DFT results

According to r2SCAN, ZrSi2-type HfGe2 (-1% uniaxial strain along [001]) has a longest distance from Ge to its first shell of neighbours of 2.870 Å and a mean transverse strain of 0.316 %.